- Lu2Ir3Al9 (Cmcm), (310) surface: DFT-r2SCAN work function 3.67 eV
- KLi2NbSi4O12 (C2): DFT-r2SCAN density 3.18 g/cm³, cohesive energy 6.05 eV/atom
- MnFe3Si4 (R3): DFT-r2SCAN largest atomic moment 2.22 μB, magnetisation 0.68 T, size of the spin polarisation at Fermi level 80 %, lead of parallel spins over the best other order 12 meV per magnetic atom
- ScZr3C2 (P-3m1): DFT-r2SCAN (remark: the magnetic order is undecided) largest atomic moment 0.55 μB, magnetisation 0.08 T, size of the spin polarisation at Fermi level 21 %